According to r2SCAN+D3(BJ), TaPtS4 in P2/m (at 0.5 GPa) has a longest distance from Pt to its first shell of neighbours of 2.421 Å and a change in volume of -1.383 %.

At the GGA-PBEsol level, Co3Pt2Cu3Al8 in Pmm2 (+2.4% biaxial strain in the (001) plane) shows a longest distance from Pt to its first shell of neighbours of 3.027 Å and a strain normal to the (001) plane of -3.124 %.

At the GGA-PBE level, ordered PtSi0.5Ge0.5 in Pmc21, No. 26 shows a longest distance from Pt to its first shell of neighbours of 2.991 Å.

At the PBE+D3(BJ) level, PtZrS4 in P2/m, No. 10 (-3% uniaxial strain along [010]) shows a longest distance from Pt to its first shell of neighbours of 2.446 Å and a mean transverse strain of 0.920 %.

According to GGA-PBE, PtTi3Si4 in Pm, No. 6 (+0.75% biaxial strain in the (010) plane) has a longest distance from Pt to its first shell of neighbours of 2.882 Å and a strain normal to the (010) plane of -0.667 %.

At the GGA-PBEsol level, Ni3PtGeSi3 in Pm, No. 6 (-1.2% uniaxial strain along [010]) shows a longest distance from Pt to its first shell of neighbours of 2.814 Å and a mean transverse strain of 0.495 %.

At the GGA-PBE level, Ti2Ni3PtSi2 in Pm, No. 6 (+2.4% uniaxial strain along [001]) shows a longest distance from Pt to its first shell of neighbours of 2.973 Å and a mean transverse strain of -0.848 %.

According to GGA-PBEsol, Ni3Pt3Fe2 in Pmm2, No. 25 (+0.8% biaxial strain in the (001) plane) has a longest distance from Pt to its first shell of neighbours of 2.747 Å and a strain normal to the (001) plane of -0.675 %.

At the DFT-LDA level, Pt2NiAg2Cu7 in Pmm2 shows a longest distance from Pt to its first shell of neighbours of 2.706 Å.

At the GGA-PBE level, CuPt3 in Pmmm, No. 47 (+1.2% uniaxial strain along [001]) shows a longest distance from Pt to its first shell of neighbours of 2.852 Å.

At the DFT-LDA level, TiPtNi2Si4 in Pm (at 5 GPa) shows a longest distance from Pt to its first shell of neighbours of 2.971 Å and a change in volume of -3.025 %.

According to GGA-PBEsol, NiPtGeSi in Pm, No. 6 (-1% biaxial strain in the (100) plane) has a longest distance from Pt to its first shell of neighbours of 2.970 Å and a strain normal to the (100) plane of 0.998 %.

At the GGA-PBEsol level, ordered PtS0.75Se0.75Te0.5 in Pm, No. 6 (-1.6% uniaxial strain along [010]) shows a longest distance from Pt to its first shell of neighbours of 2.676 Å and a mean transverse strain of 0.945 %.

At the DFT-LDA level, Al6CuPt2Ti3 in Imm2, No. 44 (+3% biaxial strain in the (010) plane) shows a longest distance from Pt to its first shell of neighbours of 2.896 Å and a strain normal to the (010) plane of -2.813 %.

According to r²SCAN, IrPt3Si4 in Cm, No. 8 (-1.5% uniaxial strain along [001]) has a longest distance from Pt to its first shell of neighbours of 2.933 Å and a mean transverse strain of 0.489 %.

At the GGA-PBEsol level, NiPd2PtSi4 in Pm, No. 6 (+1% uniaxial strain along [010]) shows a longest distance from Pt to its first shell of neighbours of 2.832 Å and a mean transverse strain of -0.407 %.

At the GGA-PBE level, PdPtGe in Pm (+1.6% biaxial strain in the (010) plane) shows a longest distance from Pt to its first shell of neighbours of 2.970 Å and a strain normal to the (010) plane of -2.825 %.

According to DFT-LDA, PtK2SeS in Pmmm, No. 47 (-2.4% biaxial strain in the (001) plane) has a longest distance from Pt to its first shell of neighbours of 2.425 Å and a strain normal to the (001) plane of 1.583 %.

According to GGA-PBE, Al4Cu2NiPt in Pmm2, No. 25 has a longest distance from Pt to its first shell of neighbours of 3.089 Å.

According to GGA-PBE, PtNi3Si4 in Pm (-3% uniaxial strain along [010]) has a longest distance from Pt to its first shell of neighbours of 2.800 Å and a mean transverse strain of 1.245 %.

According to GGA-PBEsol, NiPtCoMn in Pmmm, No. 47 (+3% biaxial strain in the (001) plane) has a longest distance from Pt to its first shell of neighbours of 2.621 Å.

At the GGA-PBEsol level, Ni6PtIrSi8 in Pm, No. 6 (+2.4% biaxial strain in the (001) plane) shows a longest distance from Pt to its first shell of neighbours of 2.765 Å and a strain normal to the (001) plane of -2.515 %.

At the GGA-PBE level, Ni3Pt5Ge2Si6 in Pm, No. 6 (-2.4% uniaxial strain along [100]) shows a longest distance from Pt to its first shell of neighbours of 2.962 Å and a mean transverse strain of 0.874 %.

At the GGA-PBE level, Ga9Pt2Y3 in Immm, No. 71 shows a longest distance from Pt to its first shell of neighbours of 2.645 Å.